Computed values

[r2SCAN+rVV10] Ba4AuSb2 [R-3m, rhombohedral]: imaginary dielectric function ε2 (interband only) at 0.5 eV = 8.0, imaginary dielectric function ε2 (interband only) at 0.75 eV = 8.9, imaginary dielectric function ε2 (interband only) at 1 eV = 5.7, imaginary dielectric function ε2 (interband only) at 1.25 eV = 4.0, imaginary dielectric function ε2 (interband only) at 1.5 eV = 2.7, imaginary dielectric function ε2 (interband only) at 2 eV = 6.3